Simulation summary

Sn_6 on clean Si(100)-p(2×2) with buckled dimers, lowest form found, unreacted with the surface; DFT-PBEsol (remark: the same calculation in r2SCAN+rVV10 missed its lab check; a larger cell may hold a lower, longer shape; the flat form isn't level); energy to split into adsorbed clusters of 4 and 2 atoms: 0.42 eV; energy to split into adsorbed clusters of 3 and 3 atoms: -0.01 eV
the reaction N2H4* → 2 NH2* on Mo(110) precovered with 12.5 NH per nm², 1.12 nm² cell; rev-vdW-DF2 (remark: this method missed its lab check on clean surfaces' barriers; the barrier may be too high, as the path starts above the reactants' lowest state); activation barrier from the adsorbed reactant: 1.09 eV; reverse activation barrier from the separately adsorbed products: 3.49 eV; energy of the transition state relative to the gas-phase reactant: 0.35 eV; energy of the transition state less that on the clean surface, both relative to the gas: 1.80 eV
bare amorphous HfO2, reaction HfCl4 → HfCl3* + Cl* (dissociative adsorption), 1.19 nm² cell; r²SCAN+rVV10 (remark: one patch of a glass that a learned potential made); Hf-O distance at the transition state (a bond that the reaction forms): 2.10 Å; Cl-Hf distance at the transition state (a bond that the reaction forms): 2.52 Å; Hf-Cl distance at the transition state (a bond that the reaction breaks): 2.90 Å
hexagonal Ru in P6$_3$/mmc, (40$\bar{4}$1) surface, unreconstructed, terrace ending in a close pair of planes, vicinal to (10-10), lowest-energy edge termination in PBEsol, whose least coordinated atom is Ru with 8 neighbours; RPBE on rescaled PBEsol geometries (remark: not checked against measurements); surface energy: 2.76 J/m²
reaction Rh(acac)(CO)2* → Rh(CH3C(O)CC(CH3)O)(CO)2* + H* on Al/Rh-terminated RhAl(110), acac: acetylacetonate; optB88-vdW//rev-vdW-DF2 (remark: this method puts whole depositions too far uphill); reaction energy (each species adsorbed separately): -0.42 eV
SiO$_2$ (amorphous, low density), one CH4 molecule, at one cell's bottleneck, in a ring of 9 Si and 9 O atoms, centred 2.62 Å from the nearest atom of the undisturbed glass, closest contact H to O 2.24 Å; transition-state theory on r²SCAN+rVV10 (remark: not checked against measurements; the glass is a bond-switching model; uncertain by an order of magnitude or more; a real film may be far more permeable); log10 of the permeability in mol/(m s Pa) (that cell's, dilute gas, 25 °C): -16.0; log10 of the permeability in mol/(m s Pa) (that cell's, dilute gas, 200 °C): -15.4; log10 of the permeability in mol/(m s Pa) (that cell's, dilute gas, 400 °C): -14.9; log10 of the permeability in mol/(m s Pa) (that cell's, dilute gas, 900 °C): -14.4
amorphous In-Ga-Zn-O (In:Ga:Zn = 4:1:1), O atom (bonded to 1 In, 1 Ga and 2 Zn at 1.96 to 2.23 Å), defect-free, quenched sample 3; HSE06 on r²SCAN geometries (remark: such values missed their lab check; a learned potential made the glass; the sign means little, as η is near 1); quadrupole coupling C_Q of ¹⁷O: 2.09 MHz
gaseous WFCl2, name: dichlorofluorotungsten; ωB97M-V//ωB97X-D3(BJ); ground-state spin multiplicity: 4
reaction Al(CH3CH(CH2)CH3)2(CH3CH(CH3)O)* → Al(CH3CH(CH2)CH3)(CH3CH(CH3)O)* + CH3CH(CH2)CH3* on Al-terminated γ-TiAl(110); harmonic transition-state theory on r²SCAN+rVV10//rev-vdW-DF2 (remark: the same calculation in rev-vdW-DF2 missed its lab check on barriers; the slab's lower magnetic state isn't used); log10 of the forward rate constant in s⁻¹ (200 °C): 11.5; log10 of the forward rate constant in s⁻¹ (300 °C): 11.7; log10 of the forward rate constant in s⁻¹ (400 °C): 11.8; log10 of the backward rate constant in s⁻¹ (300 °C, per site at unit coverages): 10.1; log10 of the reaction probability per collision from the gas (300 °C): 0.0
the third transition state in the aqueous cleavage of the Si-N bond of Si(NH2)3-NH2 (a cluster model of silicon nitride) by water (helped by NH3), 3 further explicit waters, etchant at 1 mol/L, associative path; at this point: Si-N breaks; B3LYP-D4/C-PCM; Si-N distance (bond to the leaving group): 2.476 Å; magnitude of the imaginary frequency: 146 cm-1
gas-phase dissociative ionization e⁻ + CH2NMe2 → NMe2 + CH2⁺ + 2 e⁻, parent molecule: dimethylaminomethyl radical; r²SCAN-D4//ωB97X-D3(BJ) (remark: not checked against measurements); thermochemical threshold energy at 0 K: 14.42 eV
amorphous SiO2 with one OH group to six Si (modelled as Si36O75H6), reaction Si-OH + NH3 → Si-NH2 + H2O of one molecule with one Si-OH bond, at one 1.62 Å bond picked for a low product, with the attacked Si bonded to 4 O, and the leaving O to 1 H and 1 Si at an angle of 114° to the bond; transition-state theory on r²SCAN+rVV10 (remark: not checked against measurements; the glass is a bond-switching model; other bonds change too; the highest of 2 saddles; includes the molecule's move from another atom, where it may react more easily; no tunnelling or back reaction); log10 of the prefactor in s⁻¹ (including the zero-point term, 25 °C): 14.9; log10 of the rate constant in s⁻¹ (once the molecule is beside the bond, 400 °C): 1.0; log10 of the prefactor in s⁻¹ (including the zero-point term, 400 °C): 13.7; log10 of the rate constant in s⁻¹ (once the molecule is beside the bond, 900 °C): 6.0; log10 of the prefactor in s⁻¹ (including the zero-point term, 900 °C): 13.3